Computed values

cuspidine (Ca₄Si₂O₇F₂), silicon-site aluminum, at (0.23, 0.19, 0.63) on a 4e lattice site by HSE06 hybrid DFT -> (0/-1) charge transition level above the VBM 1.23 eV, (0/-1) charge transition level below the CBM 5.22 eV
MgTa₂O₆ (space group Pbcn, no. 60), native oxygen interstitial by HSE06 hybrid DFT -> (+1/0) charge transition level above the VBM 1.49 eV, (+1/0) charge transition level below the CBM 4.27 eV, (0/-2) charge transition level above the VBM 3.21 eV, (0/-2) charge transition level below the CBM 2.55 eV
ilmenite-type ZnSnO₃ (space group R-3, no. 148), oxygen-site fluorine by r2SCAN with HSE06 band edges -> (+1/0) charge transition level above the VBM 3.34 eV, (+1/0) charge transition level below the CBM 0.02 eV
alpha-quartz GeO₂, oxygen-site nitrogen by r2SCAN meta-GGA (remark: the host may rearrange around N_O(+2)) -> (+2/+1) charge transition level above the VBM 0.15 eV
NaCaSiO₃(OH) (space group P2₁, no. 4), native silicon interstitial by r2SCAN with HSE06 band edges -> (+4/+2) charge transition level above the VBM 2.99 eV, (+4/+2) charge transition level below the CBM 3.30 eV, (-1/-2) charge transition level above the VBM 5.47 eV, (-1/-2) charge transition level below the CBM 0.82 eV
La4Bi2S9 (space group Pnma), Sn on Bi's site, site 4c at 0.43 0.25 0.44 by r2SCAN+rVV10 with HSE06 band edges -> (+1/0) charge transition level above the VBM 0.78 eV, (+1/0) charge transition level below the CBM 0.93 eV, (0/-1) charge transition level above the VBM 0.79 eV, (0/-1) charge transition level below the CBM 0.91 eV
PbTeO₃ (space group P4₁, no. 76), native oxygen interstitial by r2SCAN with HSE06 band edges (remark: further charges may be stable) -> (+2/0) charge transition level above the VBM 0.65 eV, (+2/0) charge transition level below the CBM 3.17 eV, (0/-2) charge transition level above the VBM 2.32 eV, (0/-2) charge transition level below the CBM 1.50 eV
Sr4Ta2O9 (space group P63/m), F on O's site, site 12i at 0.08 0.35 0.6 by r2SCAN with HSE06 band edges -> (+1/0) charge transition level above the VBM 4.71 eV, (+1/0) charge transition level below the CBM 1.18 eV, (0/-1) charge transition level above the VBM 4.97 eV, (0/-1) charge transition level below the CBM 0.92 eV
Y₂ZnSe₄ (space group Fd-3m, no. 227), selenium-on-zinc antisite defect by HSE06 hybrid DFT (remark: further charges may be stable) -> (+2/+1) charge transition level above the VBM 0.09 eV, (+2/+1) charge transition level below the CBM 0.97 eV, (+1/0) charge transition level above the VBM 0.18 eV, (+1/0) charge transition level below the CBM 0.88 eV
AgZnGaTe₃ (space group Cm, no. 8), tellurium-site fluorine, Wyckoff position 2a (0.5, 0, 0.73) by HSE06 hybrid DFT -> (+1/-1) charge transition level above the VBM 0.64 eV, (+1/-1) charge transition level below the CBM 0.33 eV
Sr₃B₂S₆ (space group C2/c, no. 15), sulfur-site nitrogen, at (0.07, 0.2, 0.93), Wyckoff 8f by HSE06 hybrid DFT -> (+1/0) charge transition level above the VBM 1.05 eV, (+1/0) charge transition level below the CBM 2.25 eV, (0/-1) charge transition level above the VBM 1.28 eV, (0/-1) charge transition level below the CBM 2.02 eV
Cu₂Ga₂TeS₃ (space group C2, no. 5), gallium-on-copper antisite defect by r2SCAN with HSE06 band edges (remark: further charges may be stable) -> (+2/0) charge transition level above the VBM 1.00 eV, (+2/0) charge transition level below the CBM 0.77 eV
Li₂In₂SiSe₆ (space group Cc, no. 9), indium-site magnesium, Wyckoff position 4a (0.02, 0.4, 0.31) by HSE06 hybrid DFT -> (+1/-1) charge transition level above the VBM 0.64 eV, (+1/-1) charge transition level below the CBM 1.81 eV
InAsS₃ (space group Cmc2₁, no. 36), sulfur-on-indium antisite defect by DD-RSH-CAM (remark: further charges may be stable) -> (+1/0) charge transition level above the VBM 1.55 eV, (+1/0) charge transition level below the CBM 0.00 eV
Cu2GaAlTe4 (space group I-4), Mg on Al's site by r2SCAN+rVV10 with HSE06 band edges -> (0/-1) charge transition level above the VBM 0.04 eV, (0/-1) charge transition level below the CBM 1.55 eV
Ga₄GeSb₂Te (space group I-42m, no. 121), tellurium-site nitrogen by r2SCAN+rVV10 with HSE06 band edges -> (0/-1) charge transition level above the VBM 0.01 eV, (0/-1) charge transition level below the CBM 0.90 eV
InSiTe₃ (space group C2/m, no. 12), silicon vacancy by r2SCAN+rVV10 with HSE06 band edges (remark: further charges may be stable) -> (+2/0) charge transition level above the VBM 0.64 eV, (+2/0) charge transition level below the CBM 0.46 eV, (0/-2) charge transition level above the VBM 0.93 eV, (0/-2) charge transition level below the CBM 0.17 eV
chalcopyrite ZnSnP₂, zinc vacancy by HSE06 hybrid DFT (remark: further charges may be stable) -> (+2/+1) charge transition level above the VBM 0.30 eV, (+2/+1) charge transition level below the CBM 1.37 eV, (+1/0) charge transition level above the VBM 0.57 eV, (+1/0) charge transition level below the CBM 1.11 eV, (0/-2) charge transition level above the VBM 0.71 eV, (0/-2) charge transition level below the CBM 0.96 eV
Ta2FePtSn2 (space group I-42d), Ta vacancy by r2SCAN with HSE06 band edges -> (0/-2) charge transition level above the VBM 0.38 eV, (0/-2) charge transition level below the CBM 1.02 eV, (-2/-3) charge transition level above the VBM 0.40 eV, (-2/-3) charge transition level below the CBM 1.00 eV
SiO₂ (space group Cc, no. 9), oxygen-site fluorine, Wyckoff position 4a (0.44, 0.44, 0.02) by HSE06 hybrid DFT -> (+1/0) charge transition level above the VBM 4.91 eV, (+1/0) charge transition level below the CBM 2.58 eV, (0/-1) charge transition level above the VBM 5.00 eV, (0/-1) charge transition level below the CBM 2.49 eV
alpha-Si3N4 (space group P31c), interstitial O by r2SCAN with HSE06 band edges -> (+1/0) charge transition level above the VBM 1.00 eV, (+1/0) charge transition level below the CBM 5.14 eV, (0/-2) charge transition level above the VBM 2.65 eV, (0/-2) charge transition level below the CBM 3.49 eV
monoclinic HfO2 (space group P21/c), Ca on Hf's site next to interstitial H by r2SCAN meta-GGA (remark: the host may rearrange around Ca_Hf–H_i(+1)) -> (+1/-1) charge transition level above the VBM 0.07 eV
Hf₂TiS₆ (space group C2/m, no. 12), sulfur-site nitrogen, 4i site at (0.03, 0, 0.29) by HSE06 hybrid DFT -> (0/-1) charge transition level above the VBM 0.00 eV, (0/-1) charge transition level below the CBM 1.31 eV
C14H13N5O5 (space group P-1), Cl on O's site, site 2i at 0.38 0.73 0.93 by r2SCAN+rVV10 with HSE06 band edges -> (+1/0) charge transition level above the VBM 0.89 eV, (+1/0) charge transition level below the CBM 1.68 eV, (0/-1) charge transition level above the VBM 1.76 eV, (0/-1) charge transition level below the CBM 0.81 eV